Compound & Symmetry & Method & Result \\
\hline
Zr19TiSnSb12N3 & P312 & DFT-PBEsol & density ρ 7.90 g/cm^3; formation energy with respect to competing phases 48 meV atom⁻¹; N(E$_{F}$) 0.57 per eV per atom \\
Li$_{3}$Ti$_{3}$Ta$_{5}$Ir$_{8}$Si$_{8}$ & R3m & DFT-r2SCAN & density ρ 11.25 g/cm^3; cohesion energy 6.53 eV/atom \\
CoCu$_{6}$Sn$_{6}$Sb$_{2}$ & P$\bar{3}$m1 & DFT-r2SCAN & density ρ 8.06 g/cm^3; formation energy with respect to competing phases 81 meV atom⁻¹; cohesion energy 3.46 eV/atom; N(E$_{F}$) 0.41 per eV per atom \\
Sr$_{7}$Ir$_{4}$O$_{15}$ & R32 & DFT-r2SCAN & density ρ 7.38 g/cm^3; formation energy with respect to competing phases 67 meV atom⁻¹; cohesion energy 5.29 eV/atom \\